DFT results

Pt4SnGe3Se4 (P1) by r2SCAN0 (remark: doubtful: it includes the strain energy of another functional's geometry) -> energy of mixing from PtSnSe and PtGeSe in the Pca21 structure 18.43 meV/atom